DFT results

clean Cu(111), reaction Hf(NMe2)4 → C8H23HfN4* + H* (by C-H scission; Hf(NMe2)4 = tetrakis(dimethylamido)hafnium) at a full inhibitor layer of methanesulfonic acid (bound by MeSO3H → CH3SO3* + ½ H2; 5.4 per nm²), less one molecule per cell,, 1.48 nm² surface unit cell; optB88-vdW//r2SCAN+rVV10 (remark: not checked against measurements; an unconfirmed saddle; the inhibitors move aside, over an unknown barrier; the reference layer relaxed to a lower form); ETS − E(separated reactants): -1.08 eV; ETS − EIS, with the adsorbed state as initial state (IS): 0.48 eV
amorphous InGaZnO_x (In/Ga/Zn molar ratio 4/1/1), O atom (neighbours In at 2.07 Å (which has 5 O), In at 2.10 Å (5 O), In at 2.12 Å (4 O), In at 2.53 Å (6 O); 2.79 Å from the defect) at an O vacancy holding two H (charge 0; as two H on metals; the missing O was bonded to 4 In; nearest metals In at 2.2 Å, In at 2.2 Å, In at 2.2 Å, In at 2.3 Å and In at 3.7 Å); LAK ΔSCF on r2SCAN geometries (remark: not checked against measurements; a learned potential made the glass; includes a lasting rearrangement of the glass); O 1s binding energy relative to the average for oxygen in the defect-free film: -0.03 eV
diffusion of the interstitial H along the Σ3 (112)[1-10] symmetric tilt grain boundary in rock-salt TiN; DFT-PBEsol (remark: not checked against measurements); migration energy along [1-10]: 1.35 eV; migration energy along [11-1]: 2.07 eV; lowest-direction migration energy relative to bulk: 1.06 eV; migration barrier in the easiest direction minus the bulk's, plus the segregation energy: -1.55 eV
carbon (Fd-3m, no. 227), selenium on a lattice site; DFT (r2SCAN); distance between Se and its nearest neighbor C in the -1 charge state: 1.82 Å; Δr(Se) from the lattice site, q = -1: 0.27 Å
hexagonal layered ZnO with the atomic layers fixed flat, on a wurtzite-phase (0001) template at 0% epitaxial strain; DFT (LDA) (remark: not checked against measurements); lattice parameter a: 3.188 Å; lattice constant c: 4.806 Å
Sr4Zr3O10 (P2_1/c, no. 14); DD-PBE0 on r2SCAN+rVV10 geometries (remark: the Ruddlesden-Popper cell can't hold tilts that may lower it); computed band-gap energy: 5.9 eV
amorphous Si3N4 with 4.3 NH2 and 4.3 NH per 100 Å² of surface, bis(ethylcyclopentadienyl)ruthenium adsorbed on a full inhibitor layer of benzotriazole (bound by benzotriazole + NH2* → C6H4N3* + NH3; 3.4 per nm²), 1.16 nm² surface unit cell; transition-state theory on rev-vdW-DF2//r2SCAN+rVV10 (remark: not checked against measurements; one patch of a glass that a learned potential made; the slab has a lower form; with estimated vibrations); log10(k_des/s⁻¹) for molecular desorption at 150 °C: 12.1
gas-phase ion-pair formation e⁻ + 2-C5F8 → CF3CF2CCCF2⁺ + F⁻ + e⁻, parent molecule: octafluoro-2-pentyne; r2SCAN-D4//ωB97X-D3(BJ) (remark: not checked against measurements); minimum energy thermochemically required for the reaction at 0 K: 9.98 eV
gas-phase reaction Zn(iPr-fmd)2 → Zn(iPr-fmd) + iPr-fmd, iPr-fmd: N,N'-diisopropylformamidinato; PBE0-D3(BJ) (remark: not checked against measurements); BDE_298: 357.7 kJ mol⁻¹; entropy of reaction, ΔS_rxn (T = 298 K, P = 1 bar): 217 J/(mol K)
the reaction MoO2Cl2* → MoOCl2* + O* on Mo(110) precovered with 7.1 NH per nm², 1.12 nm² cell; harmonic transition-state theory on optB88-vdW//rev-vdW-DF2 (remark: the same calculation in rev-vdW-DF2 missed its lab check on clean surfaces' barriers; the layer rearranges into a higher form than its reference, and a lower one may exist; an adsorbed state may be short-lived; it may split as it lands; the layer has a lower arrangement that the search missed; the search may have missed a lower arrangement of the layer; may be too fast, as any rise to the separated fragments isn't counted); log10 kf(200 °C) in s⁻¹: 8.2; log10 kf(300 °C) in s⁻¹: 8.9; log10 kf(400 °C) in s⁻¹: 9.5
acid dissociation [Hf(C2H3O2)(OH)3(H2O)2] ⇌ [Hf(C2H3O2)(OH)4(H2O)]⁻ + H⁺ in water, ligand, in any protonation state: acetate; r2SCAN-D4/SMD//B3LYP-D4 with no outer waters and a literature proton hydration energy (remark: the same calculation in ωB97M-V/SMD missed its lab check; the method's mean absolute error on like measurements is 4.0 log units); dissociation constant (pKa, 25 °C): 7.5
the MnP-type NiSi(010) / 28.1 O atoms per nm² / MnP-type NiSi(010) junction, listed from the bottom up, close-packed rows parallel; DFT (r2SCAN) (remark: this method missed its lab check; an idealized interface; the parted faces rebuild; a lower structure may exist); lowest work of separation over all cuts: 0.89 J m⁻²